Calculated properties

Co$_4$Al$_3$Si [P4/mmm] by PET-OMat-S (machine-learned potential) -> Voigt–Reuss–Hill shear modulus 84.66 GPa, E$_{VRH}$ 220.0 GPa, stiffness matrix element C11 256.4 GPa, stiffness matrix element C12 147.5 GPa, stiffness matrix element C13 154.0 GPa, stiffness matrix element C33 223.2 GPa
MoCoGe [Pnma], at 6 gigapascals by DFT-PBEsol -> volume per atom 13 Å³ per atom